DFT results

Mo3Si (Pm-3n), Ar trapped at a vacancy of Si, Ar next to 12 Mo by RPBE on rescaled r²SCAN geometries (remark: not checked against measurements; the small cell strains the interstitial, raising its energy) -> binding energy of interstitial Ar to the vacancy (positive if they attract, without zero-point energy) 6.36 eV, binding energy of interstitial Ar to the vacancy (positive if they attract, with zero-point energy from r2SCAN) 6.41 eV